Simulation summary

According to r²SCAN+rVV10, Ga2CuSe3Cl (space group Cm) has a mean Bader charge (Cu) of 0.47 e, a mean Bader charge (Ga) of 1.13 e, a mean Bader charge (Se) of -0.71 e and a mean Bader charge (Cl) of -0.60 e. At the r2SCAN level, MgNa2Si5O12 pyroxene shows a mean Bader charge (Na) of 0.89 e, a mean Bader charge (Mg) of 1.77 e, a mean Bader charge (Si) of 3.34 e and a mean Bader charge (O) of -1.69 e.